{"formula": "Al4CuRu", "case": "(100) thin film, t ≈ 12 Å, outermost Al atoms replaced with In", "xc": "hybrid DFT (HSE06)", "calculated band gap [eV]": 0.00}
{"formula": "Zr4Ta2Si5", "sg": "C2/m", "xc": "DFT (LDA)", "calculated band gap [eV]": 0.00}
{"formula": "monoclinic TiZn2Ag4GeSe8", "sg": "C2", "xc": "DFT (PBEsol)", "calculated band gap [eV]": 0.67}
{"formula": "SrAuZnSi2", "sg": "I-4m2", "case": "(100) surface, 4.3 Å film", "xc": "DFT (r2SCAN)", "calculated band gap [eV]": 0.00}
{"formula": "Fe6PdNi5", "sg": "Cmmm", "case": "(010) surface, 5.3 Å film", "xc": "HSE12s", "calculated band gap [eV]": 0.00}
{"formula": "Ti2Rh", "sg": "I4/mmm", "case": "(001) surface, 4.8 Å film", "xc": "hybrid DFT (HSE06)", "calculated band gap [eV]": 0.00, "experiment": "bulk Ti2Rh (phase not stated): band gap = 0 eV (a metal, no gap)"}
{"formula": "In2Te5", "sg": "C2/m", "xc": "r2SCAN+D3(BJ)", "calculated band gap [eV]": 0.85}
{"formula": "orthorhombic ordered InSe0.5S0.5", "sg": "Imm2", "case": "nanosheet, 1-layer slab", "xc": "HISS", "calculated band gap [eV]": 2.93}
{"formula": "SrCu2In5", "sg": "C2/m", "case": "(001) surface, 8.1 Å film", "xc": "DFT (PBEsol)", "calculated band gap [eV]": 0.00}
{"formula": "Rb2MgHF3", "sg": "Immm", "case": "(100) surface, 6.1 Å film", "xc": "r2SCAN+rVV10", "calculated band gap [eV]": 4.27}
{"formula": "monoclinic MnTi2Te6", "sg": "C2/m", "case": "nanosheet, thickness of 2 layers", "xc": "hybrid DFT (HSE06)", "calculated band gap [eV]": 0.00}
{"formula": "rhombohedral TiBaH4", "sg": "R-3m", "xc": "HSE12s", "calculated band gap [eV]": 0.00}